DFT results

a-SiO$_2$ (4.1 OH/nm²), etch step (*O)3SiF + H2O(g) + H2O(g) → (*O)2SiF(OH) + *OH + H2O(g) (H2O breaking the Si-O back bond, with a second H2O as the proton's relay), site: Si, initial bonds: F 1.58 Å, O 1.60 Å, O 1.61 Å, O 1.63 Å, bond broken: 1.61 Å, cell area: 1.45 nm²
functional: HSE06-D3(BJ)//r²SCAN+rVV10 with a CCSD(T) cluster correction
remark: not checked against measurements; one patch of a glass that a learned potential made; one site of one small amorphous model; other bonds change too; the reference surface relaxed to a lower form; the surface is metastable, as it has a lower form
energy of the separated products relative to the separated reactants: -1.28 eV
ΔE (separated reactants → adsorbed products): -1.74 eV
desorption energy E$_{des}$ of the volatile product: 0.46 eV

reaction Al(C2H5)2(Cp)* → Al(C2H5)(Cp)* + C2H5* on Al-terminated γ-TiAl(110)
functional: rev-vdW-DF2
remark: this method puts whole depositions too far uphill
reaction energy at infinite separation of the adsorbed species: -0.21 eV